Computed values

formula; space group; theory; remark; zone-centre transverse optical phonon frequency [cm⁻¹]; measured
rhombohedral Bi2Te3; R-3m; RPBE; "it relaxed far from the starting structure; the highest polar mode's"; 133; -
zinc-blende ZnS; -; r²SCAN+rVV10; -; 279; zone-centre TO phonon = 274 cm⁻¹ (zincblende)
zinc-blende ZnSe; F-43m; MS2; -; 206; zone-centre TO phonon = 206 cm⁻¹ (cubic)
rock-salt ytterbium monosulfide; -; SCAN; -; 232; zone-centre TO phonon = 203 cm⁻¹ (77 K, IR)
CdO; Fm-3m; vdW-DF2; -; 210; zone-centre TO phonon = 270 cm⁻¹ (cubic)
spinel zinc gallate; Fd-3m; revPBE; the highest polar mode's; 503; -
zinc-blende indium(III) phosphide; -; B3LYP; -; 287; zone-centre TO phonon = 37 meV (zincblende)
fluorite europium difluoride; -; revPBE+D3; -; 162; zone-centre TO phonon = 203 cm⁻¹ (fluorite, 80 K)